Sr₂Pt₃AuGe₄ (space group P4̄m2, #115), neutral platinum vacancy defect (5-fold site), 30-atom supercell, referenced to the pure elements; r²SCAN; formation energy: 2.39 eV
Hf₅Se₄ (space group I4/m, #87), neutral selenium vacancy defect, supercell size: 27 atoms, chemical potential limit: Hf-rich; HSE (remark: doubtful: it includes the strain energy of another functional's geometry); formation energy: 1.84 eV
KTiPSe₅ (space group P1̄, #2), neutral interstitial potassium, 32-atom supercell, referenced to the pure elements; GGA-PBEsol; formation energy: -1.35 eV
Hf2WCr3 (space group R-3m), neutral Cr-on-Hf antisite, 24-atom cell, from the pure elements; DFT-LDA (remark: doubtful: it includes the strain energy of another functional's geometry); formation energy: 2.45 eV
LiRh₄GaO₈ (space group F4̄3m, #216), neutral rhodium on the gallium site, 56-atom supercell, referenced to the pure elements; r2SCAN+rVV10; formation energy: 4.27 eV
HgZn₂SSe₂ (space group Cm, #8), neutral sulfur vacancy defect, 36-atom supercell, referenced to the pure elements; PET-OMat-S (machine-learned potential); formation energy: 1.80 eV
CuCoCr4S8 (space group F-43m), neutral Cr vacancy, 28-atom cell, from the pure elements; GGA-PBEsol (remark: doubtful); formation energy: 3.15 eV
BaZnIn (space group C2/m), neutral Zn interstitial, 24-atom cell, from the pure elements; PET-MAD-S 1.6 (machine-learned potential); formation energy: 0.90 eV
LaFe₂ (space group Fd3̄m, #227), neutral lanthanum vacancy defect, supercell size: 24 atoms, chemical potential limit: Fe-rich; MACE-MPA-0 (machine-learned potential); formation energy: 1.48 eV
Hg₂Zn₄S₅Se (space group P3m1, #156), neutral mercury vacancy defect (site 2 of 2), 36-atom supercell, referenced to the pure elements; r²SCAN; formation energy: 2.44 eV
YNi3AlB (space group P6/mmm), neutral Al-on-Y antisite (next to 6 B, 12 Ni and 2 Y), 36-atom cell, from the pure elements; HSE (remark: doubtful: it includes the strain energy of another functional's geometry); formation energy: 1.23 eV
Cs2IrFCl5 (space group I4mm), neutral F interstitial, 36-atom cell, from the pure elements; GGA-PBEsol; formation energy: -0.78 eV